Task: estimate the HSE result for the (11-20) surface of Mg2Cd3S3Te2 in R3m (8.5 Å film).
Answer: IP 6.02 eV

Q: What does r²SCAN give for Cd substituting for Bi in Sc4C2Bi in No. 166 (1 in every 4 substituted)?
A: The D(E) averaged from about 0.4 eV below to about 0.4 eV above EF is 0.585 states/eV per atom.

Task: estimate the r2SCAN+D3(BJ)-ATM result for Mg substituting for Ca in CaPtF6 in No. 148 (1 in every 4 substituted).
Answer: substitution energy 1.68 eV

Q: What does HSE give for the (100) surface plane of MgPd5Zn2 in No. 139 (8.2 Å thick)?
A: The computed bandgap is 0.00 eV.

Q: What does HISS give for the (11-20) surface plane of Be2HgZnTe4 in No. 156 (8.3 Å thick)?
A: The IP is 5.94 eV.

Task: estimate the r2SCAN+D4 result for a neutral Ga interstitial in Ga3Al5P7As in R3m (48-atom cell) (remark: doubtful).
Answer: cell spin magnetic moment 0.000 μB and maximum local spin moment 0.000 μB

Task: estimate the HSE result for Co substituting for Ni in Ca4Ni in No. 166 (1 in every 7 substituted).
Answer: D(E) averaged from about 0.4 eV below to about 0.4 eV above EF 0.585 states/eV per atom

Task: estimate the HISS result for the (311) surface of TaW in Fd-3m (7.7 Å film) (remark: doubtful: it includes the strain energy of another functional's geometry).
Answer: surface energy 3.85 J/m2